DFT results

## N,N,N′,N′-tetramethylsilanediamine at 200 °C
B3LYP-D3(BJ) results
saddle energy on oxide: 0.18 eV
reaction energy on oxide: -0.69 eV

## SiH2Me(N(C(C)(C)C)C(C)(C)C), 200 °C
PBE-D3 results
saddle energy on oxide: 0.07 eV
reaction energy on oxide: -1.06 eV

## aminoborane Me2N–B(Me)OCH2CF3 at T = 375 °C
B3LYP-D3(BJ) results
saddle energy on oxide: 0.42 eV
reaction energy on oxide: -0.23 eV

## dimethoxydimethylgermane at 200 °C
B3LYP-D3(BJ) results
saddle energy on oxide: 0.32 eV
reaction energy on oxide: -0.27 eV

## (CH3)3GeN(CH3)2 (T = 100 °C)
B3LYP-D3(BJ) results
saddle energy on oxide: 0.00 eV
reaction energy on oxide: -0.65 eV

## SnMe3(NMe2), 250 °C
PBE-D3 results
saddle energy on oxide: -0.62 eV
reaction energy on oxide: -0.68 eV
log10 of the selectivity for oxide: 6.82
log10 of the exposure that coats the hole, in Pa·s: 1.49

## Si(SCC(F)(F)F)4 at a reaction temperature of 300 °C
PBE-D3 results
saddle energy on oxide: 0.64 eV
reaction energy on oxide: -0.57 eV
log10 of the slower surface's coated share: -2.91